ScZnInO4 (Imma)
functional: r2SCAN+D3(BJ)
remark: doubtful
m_h* (harmonic average over directions): 3.517 m_e

LiIrSe2 (R-3m)
functional: PBEsol
m_h* (harmonic average over directions): 0.958 m_e
isotropic shear modulus μ (Hill approximation): 26.08 GPa
modulus of elasticity (Hill average): 68.42 GPa
C11: 152.4 GPa
C12: 60.75 GPa

Cd3Zn2Te5 (I-4m2)
functional: r2SCAN
m_h* (harmonic average over directions): 0.221 m_e

KRhTe2 (P-3m1)
functional: PBEsol
m_h* (harmonic average over directions): 0.589 m_e
isotropic shear modulus μ (Hill approximation): 25.35 GPa
modulus of elasticity (Hill average): 64.29 GPa
C11: 97.28 GPa
C12: 34.20 GPa

Li12Sb3As (Pm-3m)
functional: LDA
m_h* (harmonic average over directions): 0.292 m_e

Cs2LiInF6 (P-3m1)
functional: r2SCAN
remark: doubtful
m_h* (harmonic average over directions): 5.904 m_e

Ba2MgS2Cl2 (I4/mmm)
functional: HSE06
m_h* (harmonic average over directions): 0.765 m_e

Ba2ScAuO4 (P4/mmm)
functional: PBEsol
m_h* (harmonic average over directions): 0.919 m_e
isotropic shear modulus μ (Hill approximation): 34.24 GPa
modulus of elasticity (Hill average): 91.95 GPa
C11: 174.6 GPa
C12: 52.77 GPa

Ga2AlPSb2 (Imm2)
functional: WC
m_h* (harmonic average over directions): 0.126 m_e

BiInF6 (R-3)
functional: PBEsol
remark: doubtful
m_h* (harmonic average over directions): 1.226 m_e

LuCuOTe (P4/nmm)
functional: r2SCAN
remark: doubtful
m_h* (harmonic average over directions): 0.460 m_e

Na3BiSe4 (I-42m)
functional: WC
m_h* (harmonic average over directions): 1.468 m_e

YTeCl (P4/nmm)
functional: r2SCAN
m_h* (harmonic average over directions): 0.378 m_e

RbHCl2 (I4/mcm)
functional: r2SCAN
remark: doubtful
m_h* (harmonic average over directions): 1.578 m_e

Al3P2As (P63mc)
functional: LDA
m_h* (harmonic average over directions): 0.351 m_e

InAl4SbP4 (Cm)
functional: HSE06
m_h* (harmonic average over directions): 0.341 m_e
isotropic shear modulus μ (Hill approximation): 43.29 GPa
modulus of elasticity (Hill average): 109.5 GPa
highest Γ-point phonon frequency of the simulation cell: 443.5 cm^-1
mixing energy relative to InAl4Sb5 and InAl4P5 in the Cm structure: 38.07 meV/atom
VRH Poisson's ratio: 0.265